formula  space group  theory  result
C16H16I2O14Zn2  C2  HSE06  calculated smallest valence-to-conduction band separation at the same k-point 4.27 eV; calculated fundamental gap including spin–orbit effects 4.15 eV; calculated lowest direct bandgap including spin-orbit interaction 4.18 eV
YMgInS₄  Imma, orthorhombic  HSE06  calculated smallest valence-to-conduction band separation at the same k-point 1.72 eV; calculated fundamental gap including spin–orbit effects 1.69 eV
Sr₅O₄  I4/m, tetragonal  HSE06  calculated smallest valence-to-conduction band separation at the same k-point 1.46 eV; calculated fundamental gap including spin–orbit effects 0.56 eV
Na₅OsO₆  C2/m, monoclinic  HSE06  calculated smallest valence-to-conduction band separation at the same k-point 1.49 eV
C6H8MnN10O2  Aea2  HSE06  calculated smallest valence-to-conduction band separation at the same k-point 4.29 eV
Gd₂W₄O₁₅  P2₁/c, monoclinic  HSE06  calculated smallest valence-to-conduction band separation at the same k-point 5.51 eV; calculated fundamental gap including spin–orbit effects 5.40 eV
Rb₃KAu₂Bi₂  Pm, monoclinic  HSE06  calculated smallest valence-to-conduction band separation at the same k-point 1.49 eV; calculated fundamental gap including spin–orbit effects 1.33 eV; calculated lowest direct bandgap including spin-orbit interaction 1.49 eV
MgSeO₄  Cmce, orthorhombic  HSE06  calculated smallest valence-to-conduction band separation at the same k-point 5.42 eV; calculated fundamental gap including spin–orbit effects 5.24 eV
Ra₂MnUO₆  Fm3̄m, cubic  HSE06  calculated smallest valence-to-conduction band separation at the same k-point 2.53 eV; calculated fundamental gap including spin–orbit effects 2.40 eV
Li₃PaV₂S₆  C2/m, monoclinic  HSE06  calculated smallest valence-to-conduction band separation at the same k-point 2.48 eV; calculated fundamental gap including spin–orbit effects 2.27 eV
CaCuO₂  P2₁/m, monoclinic  HSE06  calculated smallest valence-to-conduction band separation at the same k-point 3.19 eV
Pb₂BrCl₃  P3m1, trigonal  r2SCAN+rVV10  calculated smallest valence-to-conduction band separation at the same k-point 3.11 eV; calculated fundamental gap including spin–orbit effects 2.49 eV